DFT results

formula  space group  system  functional  shortest Sb–As bond length, q = +2 [Å]  displacement of Sb from the lattice site in charge state +2 [Å]  shortest Sb–As bond length, q = +1 [Å]  displacement of Sb from the lattice site in charge state +1 [Å]  shortest Sb–As bond length, q = 0 [Å]  displacement of Sb from the lattice site in charge state 0 [Å]
luzonite Ga3AlAs4  P-43m  Sb on Ga's site, an ordered alloy  DD-RSH-CAM  2.59  0.00  2.66  0.01  2.72  0.02